DFT results

LaF3(0001) surface, ligand transfer F* + AlCl(CH3)2 → CH3* + AlFCl(CH3), which hands CH3 to a top La atom (originally bonded to 9 F; already with 1 CH3 in place of as many F), 1.33 nm² surface cell
functional: r²SCAN+rVV10
q_Bader(La, reacting atom) at the TS: 2.28 e
q_Bader(F, reacting atom) at the TS: -0.88 e
q_Bader(Al, reacting atom) at the TS: 2.44 e
q_Bader(C, reacting atom) at the TS: -0.51 e